First-principles data

| compound | space group | functional | electron band mass [mₑ] |
|---|---|---|---|
| CsNa(BF4)2 | R-3, rhombohedral | r2SCAN | 0.60 |
| barium magnesium arsenide (Ba2MgAs2) | Cmc21, orthorhombic | r2SCAN+rVV10 | 0.45 |
| Cs3La2NpTe6 | C2/m | r2SCAN+rVV10 | 0.55 |
| manganese indium gallium oxide (MnIn2GaO6) | P1, triclinic | r2SCAN+U | 13.00 |